1. tetragonal Ba$_{2}$ZrS$_{4}$(001)/monoclinic GdNbO$_{4}$(110): r2SCAN+rVV10 with HSE06 band edges (remark: 4f levels left out) hole barrier from the film into the substrate 1.83 eV, electron barrier from the substrate into the film -1.99 eV
2. BiTi on top of amorphous ZrO$_{2}$: DFT-r2SCAN (remark: a learned potential made the glass) vacuum work function of the separated metal slab 3.765 eV, unrelaxed W$_{sep}$ 1.215 J/m²
3. RuO2 on AlGaN2(000-1): r2SCAN with HSE06 band edges (remark: this method failed its lab check) n-type Schottky barrier height 3.75 eV, p-type Schottky barrier height 0.43 eV
4. hexagonal Si$_{3}$N$_{4}$(10$\bar{1}$0) with a tetragonal Ba$_{2}$Nb$_{5}$O$_{9}$(001) overlayer: r2SCAN+rVV10 closest atomic contact across the interface 1.68 angstrom, interfacial dipole energy -2.11 eV
5. orthorhombic Ag$_{2}$SO$_{4}$(111)/rhombohedral CuAlO$_{2}$(01$\bar{1}$2): r2SCAN+rVV10 with HSE06 band edges hole barrier from the film into the substrate -1.48 eV, electron barrier from the substrate into the film -1.82 eV
6. B-terminated aluminium diboride-type HfB$_{2}$(0001)/Al(111) interface: r2SCAN+rVV10 interfacial cleavage energy 3.41 J/m², W$_{adh}$ (upper limit 2 × metal surface energy) 2.06 J/m², contact angle θ 0 °, equilibrium interfacial distance d$_{0}$ 2.01 angstrom
7. Cu/AlN(10$\bar{1}$0) Schottky junction: DFT-r2SCAN interface energy per unit area 2.40 J/m²
8. cubic Na$_{3}$OCl(110)/cubic HfO$_{2}$(110): r2SCAN+rVV10 with HSE06 band edges hole barrier from the film into the substrate -0.93 eV, electron barrier from the substrate into the film -2.70 eV
9. crystalline Zr3TaC4 on amorphous ZrO2 with 7 O/nm² between them: r2SCAN with HSE06 band edges (remark: a learned potential made the glass; doubtful) p-type Schottky barrier height 4.102 eV
10. Pbcn Rh2O3(100) on R-3m B6O(01-12): r2SCAN+rVV10 work of separation (WoS) 3.84 J/m², closest atomic contact across the interface 1.42 angstrom, interfacial dipole energy -1.61 eV
11. Ta-terminated 211 MAX-type Ta$_{2}$AlC(0001)/W(110) interface: r2SCAN+rVV10 interfacial cleavage energy 6.06 J/m², W$_{adh}$ (upper limit 2 × metal surface energy) 6.06 J/m², contact angle θ 57 °, equilibrium interfacial distance d$_{0}$ 2.42 angstrom
12. HfGa$_{2}$/β-Ga$_{2}$O$_{3}$(100) Schottky junction: r2SCAN with HSE06 band edges (remark: this method failed its lab check) n-type Schottky barrier height -0.01 eV, p-type Schottky barrier height 4.20 eV
13. Fm-3m HfO2(110), distorted by relaxation, on Pm-3m NiAl(110): r2SCAN+rVV10 (remark: an idealized interface; this method failed its lab check) clamped-ion inverse interface capacitance 0.6 m²/F, EOT increase with ions held fixed 0.2 angstrom
14. RuGa on α-Ga2O3(0001): DFT-r2SCAN interface energy per unit area 1.55 J/m²
15. tetragonal NdOCl(001)/tetragonal CaGeN$_{2}$(001): r2SCAN+rVV10 with HSE06 band edges (remark: 4f levels left out) hole barrier from the film into the substrate -1.86 eV, electron barrier from the substrate into the film 0.07 eV
16. rhombohedral Bi$_{2}$GeTe$_{4}$(0001)/orthorhombic MgB$_{7}$(001): r2SCAN+rVV10 with HSE06 band edges hole barrier from the film into the substrate 0.68 eV
17. rhombohedral RbLuO$_{2}$(10$\bar{1}$4) with a cubic LuRh$_{2}$(110) overlayer: r2SCAN+rVV10 (remark: this method failed a lab check: work of separation) work of separation (WoS) 1.68 J/m²
18. rhombohedral UO$_{2}$F$_{2}$(0001) with a hexagonal CrSb(0001) overlayer: r2SCAN+rVV10 (remark: this method failed a lab check: work of separation) work of separation (WoS) 1.74 J/m²
19. cubic InSb(110) with a tetragonal HfSiO$_{4}$(101) overlayer: r2SCAN+rVV10 work of separation (WoS) 0.47 J/m², closest atomic contact across the interface 2.38 angstrom, interfacial dipole energy -0.52 eV
20. cubic LaP(100) with a hexagonal NbN(10$\bar{1}$2) overlayer: r2SCAN+rVV10 closest atomic contact across the interface 2.67 angstrom, interfacial dipole energy 0.55 eV
21. tetragonal ZnGeAs$_{2}$(110)/tetragonal Ga$_{2}$AsP(100) [zincblende (110)]: r2SCAN+rVV10 (remark: not checked against measurements) hole barrier from the film into the substrate 0.26 eV, electron barrier from the substrate into the film -0.54 eV
22. Nb(110) on KBr(001) (rock salt structure): r2SCAN+rVV10 with HSE06 band edges n-type Schottky barrier height 1.28 eV
23. rutile-type SnO$_{2}$(101)/Ir(001) interface: r2SCAN+rVV10 equilibrium interfacial distance d$_{0}$ 1.54 angstrom
24. ScCo2 on 6H-SiC(0001): r2SCAN with HSE06 band edges (remark: this method failed its lab check) n-type Schottky barrier height 1.36 eV, p-type Schottky barrier height 1.55 eV